First-principles data

| crystal | symmetry | case | theory | remark | surface energy [J/m2] | measured |
|---|---|---|---|---|---|---|
| Y5SiSe5 | C2/m | (100) surface, 18.2 Å film | DFT-PBEsol | - | 1.29 | - |
| Ca2Cu3Ga | P63/mmc | (10-10) surface, 4.6 Å film | r²SCAN+D3(BJ) | doubtful: it includes the strain energy of another functional's geometry | 1.04 | - |
| ordered Hf0.6Ti0.4C | Immm | (010) surface, 9.0 Å film | DFT-r2SCAN | - | 1.81 | - |
| Ga3N2P | P31m | (10-10) surface, 10.2 Å film | PET-OMat-S (machine-learned potential) | - | 0.48 | - |
| WNi2Cu | P4/mmm | (110) surface, 5.6 Å film | SevenNet-l3i5 (machine-learned potential) | - | 2.35 | - |
| MgLaNiAl | Cmc21 | (110) surface, 4.0 Å film | HISS+SOC | doubtful: it includes the strain energy of another functional's geometry | 1.14 | - |
| YTe2 | P4/nmm | (100) surface, 6.6 Å film | HSE12s | doubtful: it includes the strain energy of another functional's geometry | 0.66 | - |
| Cs2ZrCl4Br2 | C2/m | (110) surface, 12.7 Å film | r²SCAN+SOC | doubtful: it includes the strain energy of another functional's geometry | 0.12 | - |
| Ti4CoSn | P4/mcc | (101) surface, 4.0 Å film | PET-OMat-S (machine-learned potential) | - | 1.40 | - |
| Ni2AuInSb | P3m1 | (11-20) surface, 4.2 Å film | DFT-r2SCAN | - | 0.96 | - |
| LaIrZn | P-6m2 | (11-20) surface, 8.6 Å film | HSEsol | doubtful: it includes the strain energy of another functional's geometry | 1.08 | - |
| Hf2Ti3CN4 | I4mm | (110) surface, 6.5 Å film | HSEsol | doubtful: it includes the strain energy of another functional's geometry | 1.63 | - |
| SrAl2As2 | P6_3/mmc | (11-20) surface, 6.0 Å film | DFT-r2SCAN | - | 0.87 | - |
| K4OBr2 | I4/mmm | (100) surface, 7.7 Å film | SevenNet-0 (machine-learned potential) | - | 0.19 | - |
| FeRh2Co | I-4m2 | (100) surface, 3.6 Å film | DFT-HSE06 | doubtful: it includes the strain energy of another functional's geometry | 1.98 | - |
| PtNi3Si4 | P2_1/m | (010) surface, 8.5 Å film | r²SCAN+rVV10 | - | 2.10 | - |
| MoCo3Al2 | P4/mmm | (110) surface, 3.9 Å film | EAM (force field) | - | 1.69 | - |
| SrLaCoH6 | F-43m | (110) surface, 5.1 Å film | DFT-r2SCAN | doubtful: it includes the strain energy of another functional's geometry | 0.82 | - |
| Ca2Pd2Ga | C2/c | (010) surface, 8.5 Å film | DFT-r2SCAN | - | 1.09 | - |
| In2NAs | Pmc21 | (110) surface, 16.9 Å film | BEEF-vdW | doubtful: it includes the strain energy of another functional's geometry | 0.47 | - |
| Ra2AsI | R-3m | (11-20) surface, 4.9 Å film | r²SCAN+D3(BJ)-ATM | - | 0.48 | - |
| ScZr4N4 | I4/m | (001) surface, 6.8 Å film | DFT-PBEsol | - | 1.60 | - |
| NaRuPb2O6 | P2_1/c | (001) surface, 16.1 Å film | SevenNet-l3i5 (machine-learned potential) | - | 0.39 | - |
| NiAu5 | C2/m | (100) surface, 8.7 Å film | EAM (force field) | - | 1.13 | - |
| aragonite CaCO3 | Pnma | (001) surface, 15.9 Å film | DFT-HSE06 | - | 0.63 | CaCO3 (R-3c): surface energy 0.23 J/m² (experimental) |
| Ru2RhAl3 | P-3m1 | (10-10) surface, 10.9 Å film | DFT-PBEsol | - | 2.91 | - |
| ordered In0.5Al0.5Se | Cc | (010) surface, 13.0 Å film | DFT-r2SCAN | doubtful: it includes the strain energy of another functional's geometry | 0.23 | - |
| Fe4Pd4Ni5 | I4/m | (100) surface, 9.4 Å film | PET-OMat-S (machine-learned potential) | - | 1.90 | - |
| MgNbZn2 | P4/mmm | (110) surface, 6.2 Å film | DFT-r2SCAN | - | 1.47 | - |
| LaIr2In2 | I4/mmm | (100) surface, 8.6 Å film | DFT-r2SCAN | - | 1.11 | - |
| Ca2LaAu2 | P4/mbm | (100) surface, 11.8 Å film | PET-OMat-S (machine-learned potential) | - | 0.69 | - |
| MgZr3Pt2PdAl2 | Amm2 | (110) surface, 6.9 Å film | DFT-r2SCAN | - | 1.86 | - |